DFT results

formula	symmetry	system	theory	result
Ge₂Si₂TaV	C2/m, #12	-	hybrid DFT (HSE06)	formation energy -0.3 eV atom⁻¹
CSi₃	Imm2, #44	-3% biaxial strain in the (001) plane	Tersoff (force field)	elastic strain energy 25.53 meV/atom; half-trace of the in-plane stress tensor (compression negative) -9.614 GPa